MgZnO2 [R-3m] by PBEsol -> softest optical mode frequency at q = 0 (negative if unstable) 164.4 1/cm, ⟨ε_∞⟩ 4.030
rhombohedral ordered Ge0.7Si0.3 [No. 160], +1.6% biaxial strain in the (10-10) plane, other dimensions held by PBE -> strain energy E_s 6.166 meV per atom, mean biaxial stress (tension positive) 2.603 GPa
GaAl2P3 [P3m1] by GW (G0W0@LDA) -> calculated energy band gap 2.27 eV
orthorhombic IrCo3 [No. 25], +2% biaxial strain in the (001) plane by PBE -> unit-cell parameter a 2.662 Å, cell parameter along the b axis 4.206 Å, c-axis lattice parameter 4.367 Å, crystal density 12.53 g/cm³, average nearest-neighbor distance 2.533 Å, shortest Co–X distance (X in the first shell) 2.512 Å
NaAgClBr [R3m], +1.5% biaxial strain in the (0001) plane by RPBE -> V/N 26.9 Å³/atom
orthorhombic ordered InP0.4As0.6 [No. 44], +1% biaxial strain in the (010) plane by PET-MAD-S 1.6 (machine-learned potential) -> softest optical mode frequency at q = 0 (negative if unstable) 45.85 1/cm
wurtzite MgO by PBE+D3(BJ) -> calculated energy band gap 3.43 eV; vs experiment: MgO (Fm-3m): band gap = 7.7 eV (direct, optical)
ZnCd3S3Se [P1], P1 order with 42% unlike pairs by PBEsol -> crystal density 4.970 g/cm³, average nearest-neighbor distance 2.439 Å, unit-cell parameter a 7.815 Å, cell parameter along the b axis 7.816 Å, c-axis lattice parameter 8.190 Å